r2SCAN+rVV10 with PBEsol's Born charges and ε∞ predicts that RP-phase Ca3Ti2O7 ((001) film at 0% biaxial strain, space group Cmc21, the ideal Ruddlesden-Popper cell's axes a ≤ b, single domain at 0 K and fixed strain) (remark: this method missed its lab check; the cell is polar, so this may be a frozen ferroelectric's response) has a mean static dielectric constant ε_0 of 74.5, an out-of-plane static dielectric constant of 25.9, a zero-frequency relative permittivity along a of 98.8, a zero-frequency dielectric constant for E ∥ b of 98.8 and a c-axis static κ of 25.9. ωB97X-D3(BJ) gives the post-reaction complex for the gas-phase ligand metathesis AlCl3 + Al(CH3)3 → Al(CH3)Cl2 + Al(CH3)2Cl (in the singlet electronic state) an Al-Cl internuclear distance for the bond broken in going from reactants to products of 2.27 Å, a Mayer bond order (MBO) of the Al–Cl bond cleaved during the reaction of 0.69, an Al-C internuclear distance for the bond broken in going from reactants to products of 4.35 Å, a Mayer bond order (MBO) of the Al–C bond cleaved during the reaction of 0.00, an Al–C separation for the bond created by the reaction of 1.93 Å and an Al-C Mayer bond order (bond formed by the reaction) of 1.15. r2SCAN+rVV10 predicts that a pseudomorphic Ta film on Pd(110) (1 ML thick) (remark: the program warned about an electronic state; the slab's magnetism may be an artefact) has an electronic work function (EWF) of 4.06 eV, a shortest bond from the contact layer to a substrate Pd atom of 2.58 Å, an average Bader charge of the first-layer atoms of 0.93 e, an abs(m_s) per atom in the topmost layer, Hirshfeld partitioning of 0.67 μB and an E_d − E_F of the surface layer of 0.32 eV. RPBE//r2SCAN+rVV10 gives the removal of one surface atom as GaF3(g) on clean GaN(10-10) surface after uptake of 12.2 F atoms/nm² (in-plane supercell area: 0.99 nm2) (remark: not checked against measurements; a rebuilt layer, which a real surface needn't reach; an upper bound) a ΔE_rem (minimum over sites found, any ligands supplied by the surface) of 2.36 eV. HSE06 predicts that P incorporated on the O sublattice (PO) in m-HfO2 (O site in a shell of 3 Hf, mean radius 2.08 Å, charge states +5 and +4 with net moments of 0 μB and 1 μB respectively, the +4 state being metastable) (remark: it has rearranged away from the named sites; one charge is never the lowest (negative U)) has a generalised configuration coordinate offset ΔQ between the +5 and +4 charge states of 4.68 amu^½ Å and a maximum displacement of any atom between the q = +5 and q = +4 geometries of 0.41 Å. ωB97X-D3(BJ) gives gaseous SnMe(NH2)2 (name: diamido(methyl)tin) a stockholder (Hirshfeld) charge on Sn of 0.44 e, a net Hirshfeld charge on the Me ligand of -0.10 e, a Hirshfeld charge on each NH2 ligand of -0.17 e, a Hirshfeld spin on Sn of 0.58, a Hirshfeld spin population on CH₃ of 0.15 and a lowest integrated Hirshfeld spin density on an amido (NH2) ligand of 0.12. ωB97M-V//ωB97X-D3(BJ) gives gaseous Pd(O2CH)⁺ (cation of: (formato)palladium) a ground-state spin multiplicity (2S + 1) of 1. LDA predicts that rutile TiO2 with 1 V for Ti and 1 N for O in 8 formula units (lowest arrangement found, stress-free, space group Cm, the ideal rutile cell's axes a ≤ b, single domain at 0 K and fixed strain) (remark: the same calculation in r2SCAN+rVV10 missed its lab check; the cell is polar, so this may be a frozen ferroelectric's response; undoped rutile TiO2 comes out much too soft) has an effective dielectric constant along the c axis over a ±1 MV/cm field range of 182, an induced dipole moment per unit volume at 1 MV/cm along +c or −c, whichever is dielectrically stiffer of 14.16 μC cm⁻², a stored energy density U for a 1 MV/cm field in the less polarizable sense of the c axis of 6.63 J/cm³, a ΔP_c at 1 MV/cm (E ∥ c, softer sense) of 17.91 μC cm⁻² and an energy stored per unit volume at 1 MV/cm with the field along c in the more easily polarised sense of 9.03 J/cm³. LC-ωPBE-D3(BJ)/SMD//B3LYP-D4 with no outer waters gives the aqueous conversion of [Fe(NH3)6]²⁺ (octahedral, quintet) to [Fe(NH3)6]²⁺ (octahedral, singlet) (remark: not checked against measurements) a standard Gibbs energy change at 25 °C of 54.5 kJ mol⁻¹. optB88-vdW//rev-vdW-DF2 predicts that CHCHCCHCO/Cu(111) (remark: the same calculation in rev-vdW-DF2 missed its lab check) has a formation energy referenced to gas-phase CH4, H2O and H2 of 7.94 eV. r²SCAN gives wurtzite-structure AlN with 8.33% of its cation sites occupied by Gd ((0001) epitaxial film, biaxial strain of 0%, alloy modelled by one Al44Gd4N48 SQS, spatially uniform P reversal passing through hexagonal BN-like layers) (remark: the same calculation in r2SCAN+rVV10 missed its lab check; real films switch at far lower fields) a forward intrinsic coercive field (maximum-slope estimate from the switching path) of 35.5 MV/cm and an intrinsic coercive field for backward switching, from the steepest slope of the energy path of 35.3 MV/cm. ωB97M-V/C-PCM//B3LYP-D4 with no outer waters predicts that the aqueous complexation reaction [Ga(H2O)6]³⁺ + NO2⁻ = [Ga(NO2)(H2O)5]²⁺ + H2O (ligand, in any protonation state: nitrite) (remark: the same calculation in ωB97M-V/SMD missed its lab check) has a log stability constant (log₁₀ K) at 25 °C of 13.0. B2GP-PLYP-D3(BJ)//ωB97X-D3(BJ) predicts that the gas-phase dissociative ionization e⁻ + Ti(iPr)(OMe)3 → Ti(OMe)3 + iPr⁺ + 2 e⁻ (remark: not checked against measurements) has a thermochemical reaction threshold ΔE(0 K) of 9.55 eV. PBE0-D3(BJ)/SMD//B3LYP-D4 with no outer waters gives the aqueous conversion of [Zr(NH3)(OH)2(H2O)5]²⁺ (dodecahedral, singlet) to [Zr(NH3)(OH)2(H2O)4]²⁺ (pentagonal bipyramidal, singlet) (liquid water as the balancing species) (remark: not checked against measurements) a standard Gibbs energy change at 25 °C of -12.9 kJ mol⁻¹. harmonic transition-state theory on rev-vdW-DF2 gives AlH(acac)* → AlH* + acac* on Ru(0001) (acac: acetylacetonate) (remark: this method missed its lab check on barriers) a base-10 logarithm of the forward reaction rate constant in s⁻¹ at 200 °C of -0.7, a base-10 logarithm of the forward reaction rate constant in s⁻¹ at 300 °C of 1.4, a base-10 logarithm of the forward reaction rate constant in s⁻¹ at 400 °C of 3.0 and a log10 of the reverse rate constant in s⁻¹ at 300 °C, per site at unit coverages of 10.4. transition-state theory with Eckart tunneling on r2SCAN-D4//ωB97X-D3(BJ) predicts that the gas-phase reaction Si(CH3)3(N(CH3)2) + Si(NH2)(OSiH3)3 → Si(CH3)3(NHSi(OSiH3)3) + HN(CH3)2 (second reactant: a molecular model of an amino group on oxide; surface modeled: silicon oxynitride) (remark: not checked against measurements) has a log10(k_∞/cm³ molecule⁻¹ s⁻¹) at 100 °C of -31.7, a log10(k_∞/cm³ molecule⁻¹ s⁻¹) at 200 °C of -28.8, a log10(k_∞/cm³ molecule⁻¹ s⁻¹) at 300 °C of -26.9 and a log10(k_∞/cm³ molecule⁻¹ s⁻¹) at 400 °C of -25.5.